Relaxed structures from a DFT study of an O vacancy near the interface of orthorhombic HfO2(100) on amorphous SiO2

They can include metastable forms and reference structures, such as a clean host or a free molecule. Learned potentials proposed many of the starting structures, and made any amorphous part.

A periodic cell (Hf100O347Si74, charge +2), relaxed in HSE06:
521
Lattice="11.312 11.2991 0 -11.2096 11.2991 0 0 0 25.829" pbc="T T T"
O -1.632 7.988 -0.002
O -0.109 10.245 0.034
O -2.635 17.206 0.017
O -1.579 19.291 0.025
O -0.046 21.543 0.029
O 6.76 12.387 0.15
O 2.859 6.032 0.198
O -6.339 7.663 0.213
O 4.949 7.651 0.21
O -4.503 12.4 0.156
O 2.907 17.326 0.164
O 0.314 6.772 0.324
O -4.035 8.853 0.264
O 7.236 8.855 0.284
O -1.945 13.229 0.311
O 9.316 13.222 0.288
O 0.366 18.069 0.336
O -8.814 10.937 0.382
O 2.438 10.931 0.378
O 4.9 15.449 0.437
O -6.312 15.486 0.466
Hf -2.199 4.124 0.942
Hf 1.058 4.955 0.916
Hf -8.8 13.149 0.931
Hf 2.45 13.151 0.935
Hf 1.129 16.262 0.931
Hf -2.138 15.425 0.962
Hf -7.721 9.302 1.071
Hf 3.551 9.314 1.059
Hf -0.029 8.588 1.169
Hf -4.457 10.696 1.243
Hf 0.048 19.892 1.176
Hf 4.615 5.918 1.299
Hf 6.807 10.701 1.258
Hf 4.661 17.19 1.271
Hf -3.076 7.388 1.395
Hf -0.792 11.92 1.431
Hf 10.484 11.934 1.415
Hf -5.318 14.106 1.375
Hf 5.926 14.098 1.355
Hf -3.01 18.706 1.437
O -2.509 10.715 1.749
O -0.404 3.705 1.838
O 8.763 10.724 1.755
O -6.986 12.935 1.8
O 4.269 12.901 1.788
O -4.718 6.194 1.876
O 1.844 8.453 1.877
O -0.351 15.024 1.86
O 1.903 19.735 1.9
O -4.707 17.588 2.037
O 0.948 1.119 2.443
O 2.018 3.422 2.426
O -5.935 10.073 2.401
O 5.323 10.066 2.409
O 7.72 14.632 2.418
O 2.063 14.71 2.427
O -1.378 7.913 2.543
O 0.988 12.406 2.453
O -3.536 14.655 2.455
O -2.412 5.599 2.57
O -7.104 7.901 2.637
O 4.165 7.892 2.623
O -2.373 16.913 2.602
O -1.309 19.225 2.561
O 3.275 5.592 2.725
O -0.271 10.2 2.664
O -4.738 12.333 2.726
O 6.514 12.324 2.72
O 3.29 16.883 2.671
O -0.196 21.515 2.655
O 0.726 6.126 2.933
O 0.786 17.418 2.949
O -3.78 8.64 2.99
O 7.495 8.675 3.014
O -8.235 10.701 3.014
O 3.015 10.685 3.025
O 5.345 15.28 3.049
O -1.489 1.63 3.11
O -1.447 12.933 3.118
O -5.893 15.292 3.087
Hf 2.387 7.337 3.546
Hf 0.258 2.851 3.601
Hf -4.239 5.102 3.634
Hf -6.608 11.812 3.591
Hf 4.639 11.824 3.591
Hf 0.315 14.146 3.605
Hf 2.485 18.608 3.606
Hf -2.024 9.664 3.7
Hf 9.257 9.715 3.681
Hf -4.177 16.407 3.679
Hf 3.418 4.025 3.999
Hf -1.001 6.284 3.999
Hf -5.624 8.564 3.954
Hf 5.639 8.573 3.961
Hf 1.253 10.845 3.965
Hf -9.988 10.861 3.966
Hf -3.288 13.114 4.023
Hf 7.97 13.122 4.008
Hf 3.469 15.366 4.01
Hf -0.912 17.574 3.999
O -0.952 4.232 4.524
O -5.459 6.508 4.481
O 1.221 8.751 4.49
O -3.181 11.071 4.532
O 8.076 11.081 4.532
O -7.713 13.259 4.476
O 3.521 13.27 4.46
O -0.919 15.529 4.532
O 1.327 20.074 4.5
O 5.901 6.516 4.786
O 0.52 1.303 5.016
O -1.728 8.081 5.04
O -6.205 10.326 5.015
O 5.055 10.309 5.009
O 0.559 12.59 5.018
O -1.64 19.417 5.032
O 2.68 5.831 5.121
O -3.944 14.875 5.096
O 7.321 14.864 5.053
O 2.79 17.115 5.117
O 1.682 3.54 5.218
O -2.829 5.812 5.189
O -7.328 8.06 5.238
O 3.861 8.074 5.151
O -0.59 10.343 5.243
O 1.703 14.85 5.219
O -2.754 17.136 5.236
O -0.515 21.659 5.234
O -5.042 12.602 5.32
O 6.192 12.602 5.295
O 0.141 6.506 5.73
O -4.333 8.801 5.678
O 6.94 8.822 5.674
O 2.452 11.048 5.709
O -8.798 11.053 5.718
O -6.562 15.584 5.726
O 4.696 15.553 5.723
O 0.235 17.839 5.713
O -2.075 13.345 5.766
O 9.173 13.327 5.752
Hf 4.316 6.332 6.171
Hf 0.066 8.595 6.244
Hf 0.181 19.927 6.242
Hf -2.216 4.077 6.271
Hf -4.428 10.847 6.266
Hf 6.827 10.875 6.265
Hf -8.92 13.091 6.274
Hf 2.34 13.103 6.256
Hf -2.161 15.366 6.283
Hf 4.606 17.627 6.263
Hf -2.978 18.819 6.495
Hf -3.18 7.395 6.577
Hf -7.609 9.646 6.601
Hf 3.629 9.65 6.58
Hf -0.885 11.92 6.594
Hf 10.37 11.933 6.592
Hf 5.873 14.17 6.648
Hf 1.276 5.089 6.663
Hf -5.38 14.161 6.665
Hf 1.407 16.436 6.655
O -4.863 6.201 7.105
O 1.935 8.487 7.102
O 8.649 10.768 7.143
O 1.985 19.831 7.136
O -0.392 3.937 7.173
O -2.619 10.798 7.17
O 4.151 13.034 7.184
O -7.1 13.08 7.213
O -0.383 15.378 7.225
O 0.822 1.126 7.583
O -1.402 7.929 7.624
O -5.861 10.213 7.64
O 5.383 10.197 7.627
O 0.877 12.443 7.582
O -1.296 19.204 7.604
O 3.081 5.616 7.671
O 4.326 7.869 7.721
O 7.651 14.719 7.702
O 3.189 16.947 7.682
O -2.519 5.66 7.811
O -6.989 7.946 7.836
O -0.252 10.168 7.788
O -3.591 14.728 7.758
O -2.816 17.113 7.798
O -0.216 21.469 7.796
O 1.955 3.363 7.922
O 6.544 12.444 7.931
O 2.003 14.692 7.9
O -4.72 12.473 7.962
O 7.504 8.524 8.243
O 0.748 6.238 8.344
O -3.757 8.525 8.321
O 3.066 10.745 8.348
O -5.963 15.36 8.347
O -1.529 1.718 8.416
O -8.189 10.791 8.36
O -1.46 13.026 8.414
O 5.284 15.235 8.412
O 0.81 17.552 8.351
Hf 2.494 7.394 8.834
Hf 0.164 2.848 8.941
Hf -4.341 5.187 8.89
Hf -2.057 9.679 8.852
Hf 9.186 9.702 8.857
Hf 4.77 11.93 8.932
Hf 0.235 14.164 8.938
Hf 2.561 18.698 8.871
Hf -6.481 11.919 8.953
Hf -10.038 10.773 9.132
Hf 1.22 10.78 9.136
Hf -4.274 16.355 9.092
Hf -1.105 6.386 9.173
Hf 5.702 8.678 9.229
Hf -1.064 17.65 9.155
Hf 3.395 4 9.318
Hf -5.572 8.656 9.278
Hf 7.945 13.208 9.326
Hf 3.462 15.315 9.326
Hf -3.277 13.149 9.352
O 5.734 6.57 9.522
O 1.21 8.72 9.621
O 1.268 20.032 9.64
O -5.583 6.564 9.672
O -0.985 4.318 9.818
O -0.989 15.603 9.798
O -3.024 11.182 9.935
O 8.22 11.201 9.91
O 3.552 13.244 9.949
O -7.671 13.256 9.983
O 0.626 1.202 10.1
O 0.675 12.514 10.096
O 2.726 5.791 10.21
O -1.695 8.126 10.215
O -6.115 10.413 10.235
O 5.135 10.417 10.222
O 2.774 17.105 10.239
O -1.653 19.398 10.171
O -0.585 10.326 10.333
O -0.556 21.62 10.329
O -2.882 5.937 10.376
O 3.894 8.134 10.407
O 7.324 14.988 10.387
O -2.804 17.194 10.429
O -7.388 8.151 10.505
O -3.911 14.928 10.463
O 1.615 3.515 10.6
O -5.044 12.719 10.617
O 6.199 12.737 10.576
O 1.633 14.828 10.593
O -4.288 8.899 10.947
O 6.996 8.906 10.88
O 0.007 6.529 10.995
O -6.502 15.603 10.97
O 4.678 15.573 11.028
O 0.034 17.809 10.967
O -2.151 2.182 11.127
O -8.995 10.806 11.098
O 2.26 10.812 11.08
O -2.068 13.466 11.156
Hf 4.431 6.374 11.369
Hf 0.138 8.614 11.412
Hf 4.503 17.666 11.418
Hf 0.172 19.91 11.4
Hf -2.257 4.245 11.48
Hf -9.039 12.832 11.5
Hf 2.224 12.844 11.489
Hf -2.167 15.52 11.543
Hf 6.713 10.916 11.623
Hf -4.551 10.892 11.662
Hf -1.228 11.68 11.68
Hf 10.018 11.697 11.658
Hf 1.232 5.24 11.828
Hf -3.05 7.52 11.828
Hf 1.298 16.557 11.835
Hf -2.998 18.823 11.806
O -4.896 6.324 12.138
O 6.354 6.351 12.069
Hf -5.325 14.3 12.12
Hf 5.945 14.332 12.084
O 1.858 8.19 12.221
O 1.862 19.473 12.25
Hf -7.925 9.443 12.285
Hf 3.355 9.477 12.268
O -0.439 3.969 12.489
O 8.445 11.018 12.532
O -0.367 15.26 12.507
O 0.293 1.468 12.598
O -2.81 11.018 12.556
O 0.363 12.76 12.607
O 3.038 5.772 12.775
O 3.073 17.077 12.812
O -1.342 19.442 12.841
O -1.378 8.142 12.856
O -0.273 10.258 12.91
O -7.732 12.298 12.933
O 3.543 12.286 12.905
O -0.241 21.561 12.896
O -2.497 5.774 12.961
O 5.186 10.345 13.038
O -2.463 17.077 12.98
O -6.651 7.708 13.131
O 4.599 7.728 13.062
O -6.103 10.337 13.052
O -5.121 12.533 13.129
O 6.152 12.547 13.08
O 1.895 3.267 13.238
O 1.969 14.562 13.235
O -3.76 15.077 13.211
O 7.513 15.08 13.191
Si 0.285 2.859 13.399
Si 0.365 14.147 13.414
Si -5.173 7.191 13.55
Si 6.071 7.206 13.493
O -3.985 8.233 13.521
O 7.26 8.244 13.479
O -6.689 14.705 13.537
O 4.602 14.698 13.56
O 0.836 5.839 13.734
Si 4.854 11.8 13.74
O 0.867 17.124 13.748
Si -6.432 11.785 13.765
Si -0.925 9.226 14
Si -0.893 20.534 13.987
Si -3.457 5.126 14.124
O -8.555 9.823 14.14
O 2.722 9.843 14.117
Si -3.435 16.436 14.131
Si 2.316 6.105 14.272
Si 2.342 17.394 14.302
Si 3.157 3.486 14.361
Si 3.232 14.787 14.365
O -4.789 17.286 14.538
O -4.795 5.974 14.591
O 0.354 8.661 14.788
O 0.373 19.97 14.794
O -0.266 2.674 14.851
O -0.199 13.959 14.862
O 2.908 4.871 15.136
O 2.606 7.423 15.125
Si 1.92 8.896 15.135
O -2.045 9.576 15.107
O 9.183 9.57 15.087
O 2.949 16.159 15.155
O 2.609 18.71 15.167
Si 1.939 20.19 15.157
O -6.469 11.952 15.387
O 4.823 11.964 15.362
O -8.367 13.625 15.441
O 2.91 13.617 15.437
O -2.575 4.966 15.458
O -2.577 16.285 15.477
O -10.832 11.589 15.953
O 0.443 11.581 15.972
Si -0.238 1.756 16.181
Si -0.185 13.042 16.195
Si -7.13 13.111 16.344
Si 4.154 13.108 16.334
O -1.769 7.333 16.415
O -1.726 18.637 16.417
O -6.193 14.444 16.491
O 5.083 14.444 16.494
Si -2.046 8.921 16.608
O 1.851 9.503 16.647
O -1.74 12.839 16.581
O 9.523 12.857 16.576
Si -2.024 20.225 16.593
Si -1.875 5.752 16.704
Si -1.836 17.058 16.708
O 1.857 20.806 16.668
O -0.481 5 17.034
O -0.448 16.284 17.015
Si 0.616 10.432 17.126
Si 0.625 21.75 17.122
O -3.758 14.369 17.241
O 0.549 2.62 17.294
O 0.589 13.91 17.313
O 7.514 14.375 17.268
O -3.464 9.148 17.41
O 7.763 9.136 17.391
O -0.785 9.624 17.366
O -0.783 20.952 17.357
Si -5.207 14.884 17.697
Si 6.06 14.886 17.706
O 3.731 12.672 17.839
Si -2.577 13.457 17.814
Si 8.703 13.463 17.824
O -7.553 12.684 17.85
Si -0.219 3.796 18.1
O -2.659 5.559 18.084
Si -0.19 15.093 18.099
O -5.138 16.455 18.102
O 6.118 16.459 18.108
O -2.601 16.865 18.097
O 0.971 11.231 18.488
O -10.361 11.276 18.476
O -1.573 3.086 18.669
O 8.065 12.25 18.658
O -3.241 12.265 18.66
O -1.547 14.383 18.662
Si -4.197 8.908 18.868
Si 7.055 8.904 18.862
Si -3.956 5.805 18.974
O -5.681 14.063 18.999
O 5.584 14.061 19.006
Si -3.907 17.101 18.976
O -5.814 9.05 19.148
O 5.445 9.059 19.16
O 0.658 4.305 19.328
O -3.971 7.374 19.263
O 7.272 7.37 19.261
Si -6.975 13.155 19.31
Si 4.289 13.15 19.305
O 0.671 15.611 19.331
O 1.237 6.884 19.671
O 1.285 18.178 19.669
O -3.491 9.941 19.893
O 7.79 9.924 19.877
Si 0.328 10.916 19.936
O -1.216 11.265 19.925
Si -2.794 11.391 19.936
Si 0.377 22.223 19.944
O 10.045 11.271 20.045
Si 8.466 11.381 19.952
O 0.507 9.342 20.116
O -6.499 11.855 20.113
O 4.758 11.854 20.119
O 0.57 20.644 20.063
O 3.321 13.963 20.338
O -3.828 5.065 20.397
Si 1.151 5.418 20.351
O -8.204 8.698 20.367
O 3.06 8.705 20.363
O -7.935 13.965 20.351
O -3.77 16.361 20.396
Si 1.172 16.719 20.357
Si 1.574 19.509 20.546
Si 1.532 8.209 20.558
Si -6.599 8.774 20.563
Si 4.663 8.78 20.574
O 2.631 5.104 20.881
O 2.642 16.386 20.899
O -10.197 11.741 21.107
O 0.998 11.764 21.119
O 8 12.184 21.248
O -6.138 15.644 21.187
O 5.099 15.663 21.173
O -6.095 7.43 21.317
O 5.164 7.435 21.331
O -3.175 12.195 21.261
Si 3.556 3.906 21.388
Si 3.592 15.2 21.384
O 0.195 5.488 21.662
O -6.233 9.906 21.666
O 5.021 9.912 21.68
Si -6.519 11.48 21.689
Si 4.716 11.483 21.695
Si -4.641 15.915 21.673
Si 6.598 15.92 21.666
O 0.204 16.809 21.658
O 1.105 7.898 22.093
O 1.109 19.221 22.077
O -3.991 14.562 22.245
O 7.235 14.562 22.239
O 3.286 11.757 22.333
O -7.932 11.77 22.358
Si -3.954 12.968 22.404
Si 7.261 12.969 22.405
Si -9.508 11.965 22.529
Si 1.716 11.973 22.529
O -5.434 12.34 22.517
O 5.775 12.357 22.543
O -4.803 5.766 22.814
Si 0.461 6.593 22.818
O -4.73 17.068 22.813
Si 0.477 17.914 22.813
Si -5.824 7.024 22.86
Si 5.451 7.021 22.869
O 3.352 3.678 22.987
O 3.402 14.963 22.985
O 1.385 2.132 23.139
O 1.416 13.44 23.142
O 4.081 6.688 23.65
O -10.009 10.885 23.643
O 1.224 10.893 23.647
O 4.108 18.011 23.632
O -0.906 6.76 23.657
O -5.106 8.219 23.718
O 6.17 8.219 23.722
O -0.88 18.069 23.676
O -3.118 12.724 23.776
O 8.123 12.719 23.76
O 1.604 6.195 23.877
O 1.633 17.516 23.857
Si 2.509 2.853 24.095
Si 2.548 14.152 24.096
Si 2.847 18.263 24.64
Si 2.818 6.95 24.655
O -7.886 13.063 24.946
O 3.352 13.054 24.944
Si -1.133 6.441 25.239
O 2.656 8.479 25.154
Si -5.403 8.688 25.212
Si 5.879 8.685 25.219
Si -10.111 11.079 25.221
Si 1.135 11.085 25.227
Si 7.947 13.233 25.248
O 2.673 19.785 25.158
Si -3.309 13.24 25.261
Si -1.09 17.746 25.261
O 1.871 3.582 25.462
O -0.644 4.788 25.493
O 1.91 14.883 25.463
O -0.604 16.095 25.509
O -6.068 10.111 25.611
O 5.202 10.106 25.617
O -3.798 14.735 25.64
O 7.452 14.727 25.62
O 0.592 1.246 25.748
O -2.671 5.897 25.8
O 0.63 12.546 25.763
